With r2SCAN, we obtain for SrScIn2 (space group No. 51) an imaginary part of the interband dielectric function at 0.5 eV of 39, an imaginary part of the interband dielectric function at 0.75 eV of 27, an imaginary part of the interband dielectric function at 1 eV of 27, an imaginary part of the interband dielectric function at 1.25 eV of 25, an imaginary part of the interband dielectric function at 1.5 eV of 22 and an imaginary part of the interband dielectric function at 2 eV of 20. With r2SCAN, we obtain for La4Cu3O4S4 (space group No. 121) a lanthanum 5d density of states at the Fermi energy per eV per lanthanum atom of 0.048, a lanthanum 4f density of states at the Fermi energy per eV per lanthanum atom of 0.022, a copper 3d density of states at the Fermi energy per eV per copper atom of 0.83, an oxygen 2p density of states at the Fermi energy per eV per oxygen atom of 0.051 and a sulfur 3p density of states at the Fermi energy per eV per sulfur atom of 0.80.